First-principles data

compound  symmetry  method  remark  density of states within about 0.2 eV of the Fermi level [states/eV per atom]
YScAu2Pb2  P3m1  r2SCAN+rVV10  doubtful: the average over energy may be far from the value at the Fermi level itself, and can even change the other way  0.236